First-principles data

compound  case  functional  remark  binding energy of the occupied level numbered 22 from the HOMO, degenerate sets counted once [eV]  binding energy of the occupied level numbered 23 from the HOMO, degenerate sets counted once [eV]  binding energy of the occupied level numbered 24 from the HOMO, degenerate sets counted once [eV]
gaseous BCl2(acac)  name: (acetylacetonato)dichloroborane  G0W0@ωB97X-D3(BJ)//ωB97X-D3(BJ)  not checked against measurements  26.3  33.0  34.0